crystal & symmetry & system & theory & remark & result \\
\hline
Ag2AlMnS4 & I-4 & - & r2SCAN+rVV10 & - & spin polarization near the Fermi level 91.68 %; highest spin magnetic moment among all atomic sites 4.011 μ_B \\
monoclinic BaBiSb & C2/c, No. 15 & - & MACE-MPA-0 (machine-learned potential) & - & atomic volume 35 Å³/atom \\
tetragonal Sr$_5$Si$_2$As & I4/mcm, No. 140 & neutral missing Sr atom (8-fold site), periodic cell with 32 atoms & MS-PBEl & - & mean density of states in a window of roughly ±0.4 eV centred on E$_F$ 0.395 states/eV per atom \\
MgZn2O3 & Cc & (010) surface, 14.5 Å film & BEEF-vdW & doubtful: it includes the strain energy of another functional's geometry & surface energy σ 1.2 J/m^2 \\